Simulation summary

1. Mg26SiTe27 in R3m, rhombohedral: r2SCAN G-modulus 13 GPa, Young modulus 35 GPa
2. NiAg71Al8 intermetallic in Pm, monoclinic: r2SCAN G-modulus 30 GPa, Young modulus 82 GPa
3. scandium germanide Sc4Ge3 in I-43d, cubic: r²SCAN+rVV10 G-modulus 57 GPa, Young modulus 141 GPa
4. CdO5Se2 in P21/c, monoclinic: r²SCAN+rVV10 G-modulus 10 GPa, Young modulus 26 GPa
5. rubidium gadolinium hafnium oxide RbGdHfO4 in P-421m, tetragonal: r2SCAN G-modulus 43 GPa, Young modulus 112 GPa
6. HfNi3 in P63/mmc: r2SCAN G-modulus 86 GPa, Young modulus 225 GPa
7. As2KSbSc4Te2 in R-3m, rhombohedral: r2SCAN G-modulus 35 GPa, Young modulus 86 GPa
8. thallium indium selenide Tl2InSe3 in Ibam, orthorhombic: r²SCAN+rVV10 G-modulus 16 GPa, Young modulus 41 GPa
9. ZrTi5N6 in C2/m: r2SCAN G-modulus 184 GPa, Young modulus 453 GPa
10. FeNi3 intermetallic in Cmmm, orthorhombic: r2SCAN G-modulus 98 GPa, Young modulus 254 GPa
11. Be3Se2Te in P3m1, trigonal: r²SCAN+rVV10 G-modulus 51 GPa, Young modulus 124 GPa
12. sodium rhodium fluoride Na2RhF6 in P-31m, trigonal: r2SCAN G-modulus 24 GPa, Young modulus 61 GPa